Calculated properties

Ir4Mo11Cd (I4_1/amd, No. 141), widely separated impurity pair
functional: HSEsol
remark: doubtful: it includes the strain energy of another functional's geometry
pair interaction energy (negative = attractive): 1.423 eV